Simulation summary

Q: What does HSE06 hybrid DFT give for Zn on the In site (ZnIn) in InSc2Mg [Cmcm] (1-in-12 replacement)?
A: The energy of substitution is 0.63 eV.

Q: What does r²SCAN+SOC give for Al3Ti2Hf4C3 [C2/c] (remark: doubtful: it includes the strain energy of another functional's geometry)?
A: The ΔHf is -0.80 eV atom⁻¹.